Simulation summary

t-ZrO2:Gd (P42/nmc) with 6.25% Gd on the cation sublattice and 1.56% charge-compensating V_O on the O sublattice, clamped to the polar phase's (001) plane at -2% biaxial strain, in its own lowest orientation, one quasi-random Zr30Gd2O63 cell / HSE06 on r²SCAN+rVV10 geometries (remark: the same calculation in r2SCAN+rVV10 missed its lab check) / energy relative to the polar orthorhombic Pca2_1 film: -7.2 meV per formula unit
antipolar Pbca phase of ZrO2 with Ba substituted on 3.12% of the cation sites and 1.56% of the O sites vacant for charge compensation, clamped to the polar phase's (111) plane at +1% biaxial strain, in its own lowest orientation, one quasi-random Zr31BaO63 cell / PBEsol (remark: not checked against measurements) / energy relative to the polar orthorhombic Pca2_1 film: -5.4 meV per formula unit
t-Hf0.5Zr0.5O2:Y (P42/nmc) with 6.25% Y on the cation sublattice and 1.56% charge-compensating V_O on the O sublattice, clamped to the polar phase's (111) plane at -2% biaxial strain, in its own lowest orientation, one quasi-random Hf15Zr15Y2O63 cell / r²SCAN+rVV10 (remark: this method missed its lab check; the tetragonal cell is distorted, and is tetragonal only on average) / energy relative to the polar orthorhombic Pca2_1 film: -1.6 meV per formula unit
antipolar Pbca phase of HfO2 with Al substituted on 6.25% of the cation sites and 1.56% of the O sites vacant for charge compensation, clamped to the polar phase's (001) plane at -3% biaxial strain, in its own lowest orientation, one quasi-random Hf30Al2O63 cell / PBEsol (remark: not checked against measurements) / energy relative to the polar orthorhombic Pca2_1 film: -64.6 meV per formula unit
orthorhombic Pbcn HfO2, clamped to the polar phase's (001) plane at -1% biaxial strain, in its own lowest orientation / LDA (remark: not checked against measurements) / energy relative to the polar orthorhombic Pca2_1 film: 114.1 meV per formula unit
antipolar Pbca phase of ZrO2 with Y substituted on 6.25% of the cation sites and 1.56% of the O sites vacant for charge compensation, clamped to the polar phase's (001) plane at +2% biaxial strain, in its own lowest orientation, one quasi-random Zr30Y2O63 cell / LDA (remark: not checked against measurements) / energy relative to the polar orthorhombic Pca2_1 film: -19.7 meV per formula unit
tetragonal-phase Hf0.5Zr0.5O2 with space group P42/nmc, clamped to the polar phase's (111) plane at -2% biaxial strain, in its own lowest orientation, one quasi-random Hf16Zr16O64 cell / r²SCAN+rVV10 (remark: this method missed its lab check; the tetragonal cell is distorted, and is tetragonal only on average) / energy relative to the polar orthorhombic Pca2_1 film: 23.4 meV per formula unit
antipolar orthorhombic (Pbca) Hf0.5Zr0.5O2 with Ga on 6.25% of the cation sites and compensating vacancies on 1.56% of the O sites, clamped to the polar phase's (001) plane at +2% biaxial strain, in its own lowest orientation, one quasi-random Hf15Zr15Ga2O63 cell / r²SCAN+rVV10 (remark: not checked against measurements) / energy relative to the polar orthorhombic Pca2_1 film: -6.6 meV per formula unit
antipolar orthorhombic (Pbca) HfO2 doped with 6.25 cat.% Ce, clamped to the polar phase's (111) plane at +3% biaxial strain, in its own lowest orientation, one quasi-random Hf30Ce2O64 cell / HSE06 on r²SCAN+rVV10 geometries (remark: not checked against measurements) / energy relative to the polar orthorhombic Pca2_1 film: 4.1 meV per formula unit
antipolar Pbca phase of Hf0.5Zr0.5O2 with La substituted on 6.25% of the cation sites and 1.56% of the O sites vacant for charge compensation, clamped to the polar phase's (001) plane at -3% biaxial strain, in its own lowest orientation, one quasi-random Hf15Zr15La2O63 cell / r²SCAN+rVV10 (remark: not checked against measurements) / energy relative to the polar orthorhombic Pca2_1 film: -76.3 meV per formula unit
P21/c Hf0.5Zr0.5O2 with 6.25% of the cations replaced by Sc, charge-balanced by O vacancies at 1.56% site concentration, clamped to the polar phase's (001) plane at -3% biaxial strain, in its own lowest orientation, one quasi-random Hf15Zr15Sc2O63 cell / HSE06 on r²SCAN+rVV10 geometries (remark: not checked against measurements) / energy relative to the polar orthorhombic Pca2_1 film: -50.2 meV per formula unit
P21/c ZrO2 with 3.12% of the cations replaced by Ca, charge-balanced by O vacancies at 1.56% site concentration, clamped to the polar phase's (111) plane at +1% biaxial strain, in its own lowest orientation, one quasi-random Zr31CaO63 cell / HSE06 on r²SCAN+rVV10 geometries (remark: not checked against measurements) / energy relative to the polar orthorhombic Pca2_1 film: 25.6 meV per formula unit
t-HfO2:Mg (P42/nmc) with 3.12% Mg on the cation sublattice and 1.56% charge-compensating V_O on the O sublattice, clamped to the polar phase's (001) plane at -3% biaxial strain, in its own lowest orientation, one quasi-random Hf31MgO63 cell / r²SCAN (remark: the same calculation in r2SCAN+rVV10 missed its lab check; the tetragonal cell is distorted, and is tetragonal only on average) / energy relative to the polar orthorhombic Pca2_1 film: 23.5 meV per formula unit
antipolar orthorhombic (Pbca) Hf0.5Zr0.5O2 doped with 6.25 cat.% Ti, clamped to the polar phase's (111) plane at 0% biaxial strain, in its own lowest orientation, one quasi-random Hf15Zr15Ti2O64 cell / PBEsol (remark: not checked against measurements) / energy relative to the polar orthorhombic Pca2_1 film: -10.6 meV per formula unit
P21/c ZrO2 with 6.25% of the cations replaced by Sc, charge-balanced by O vacancies at 1.56% site concentration, clamped to the polar phase's (001) plane at +2% biaxial strain, in its own lowest orientation, one quasi-random Zr30Sc2O63 cell / r²SCAN (remark: not checked against measurements) / energy relative to the polar orthorhombic Pca2_1 film: -81.7 meV per formula unit
polar orthorhombic (Pca21) Hf0.5Zr0.5O2 with Mg on 3.12% of the cation sites and compensating vacancies on 1.56% of the O sites, clamped to the polar phase's (111) plane at -3% biaxial strain, in its own lowest orientation, one quasi-random Zr16Hf15MgO63 cell / HSE06 on r²SCAN+rVV10 geometries (remark: not checked against measurements) / energy relative to the polar orthorhombic Pca2_1 film: 0.0 meV per formula unit
polar orthorhombic (Pca21) ZrO2, clamped to the polar phase's (001) plane at +1% biaxial strain, in its own lowest orientation / HSE06 on r²SCAN+rVV10 geometries (remark: not checked against measurements) / energy relative to the polar orthorhombic Pca2_1 film: -5.0 meV per formula unit
antipolar orthorhombic (Pbca) Hf0.5Zr0.5O2 doped with 6.25 cat.% Ge, clamped to the polar phase's (111) plane at -2% biaxial strain, in its own lowest orientation, one quasi-random Hf15Zr15Ge2O64 cell / r²SCAN (remark: not checked against measurements) / energy relative to the polar orthorhombic Pca2_1 film: -2.6 meV per formula unit
antipolar Pbca phase of Hf0.5Zr0.5O2 with Gd substituted on 6.25% of the cation sites and 1.56% of the O sites vacant for charge compensation, clamped to the polar phase's (111) plane at -3% biaxial strain, in its own lowest orientation, one quasi-random Hf15Zr15Gd2O63 cell / PBEsol (remark: not checked against measurements) / energy relative to the polar orthorhombic Pca2_1 film: -7.7 meV per formula unit
polar orthorhombic (Pca21) ZrO2 with Mg on 3.12% of the cation sites and compensating vacancies on 1.56% of the O sites, clamped to the polar phase's (111) plane at +3% biaxial strain, in its own lowest orientation, one quasi-random Zr31MgO63 cell / PBEsol (remark: not checked against measurements; the polar phase is strongly distorted; the best-oriented polar phase is strongly distorted) / energy relative to the polar orthorhombic Pca2_1 film: 0.0 meV per formula unit
t-HfO2:Ca (P42/nmc) with 3.12% Ca on the cation sublattice and 1.56% charge-compensating V_O on the O sublattice, clamped to the polar phase's (111) plane at -2% biaxial strain, in its own lowest orientation, one quasi-random Hf31CaO63 cell / r²SCAN+rVV10 (remark: this method missed its lab check; the tetragonal cell is distorted, and is tetragonal only on average) / energy relative to the polar orthorhombic Pca2_1 film: 26.6 meV per formula unit
P42/nmc tetragonal HfO2 containing 6.25% silicon on the metal sites, clamped to the polar phase's (001) plane at -3% biaxial strain, in its own lowest orientation, one quasi-random Hf30Si2O64 cell / HSE06 on r²SCAN+rVV10 geometries (remark: the same calculation in r2SCAN+rVV10 missed its lab check; the tetragonal cell is distorted, and is tetragonal only on average) / energy relative to the polar orthorhombic Pca2_1 film: -56.0 meV per formula unit
t-ZrO2:Sr (P42/nmc) with 3.12% Sr on the cation sublattice and 1.56% charge-compensating V_O on the O sublattice, clamped to the polar phase's (111) plane at +2% biaxial strain, in its own lowest orientation, one quasi-random Zr31SrO63 cell / HSE06 on r²SCAN+rVV10 geometries (remark: the same calculation in r2SCAN+rVV10 missed its lab check; the tetragonal cell is distorted, and is tetragonal only on average) / energy relative to the polar orthorhombic Pca2_1 film: 5.2 meV per formula unit
P21/c ZrO2 with 6.25% of the cations replaced by Al, charge-balanced by O vacancies at 1.56% site concentration, clamped to the polar phase's (001) plane at +2% biaxial strain, in its own lowest orientation, one quasi-random Zr30Al2O63 cell / HSE06 on r²SCAN+rVV10 geometries (remark: not checked against measurements; the polar phase is strongly distorted) / energy relative to the polar orthorhombic Pca2_1 film: -88.8 meV per formula unit